r²SCAN+rVV10 run on I-42d SiO2(001) on Pnma Ca2Sn(100) finished: work per unit area to separate the interface into two free surfaces = 1.06 J m-2, shortest nearest-neighbor distance across the interface = 2.23 Å, interface dipole (ID) = 0.72 eV
r²SCAN+rVV10 run on I-42m Cu2ZnGeS4(001) on Pnna GeAsSe(001) finished: work per unit area to separate the interface into two free surfaces = 0.59 J m-2, shortest nearest-neighbor distance across the interface = 2.48 Å, interface dipole (ID) = 0.53 eV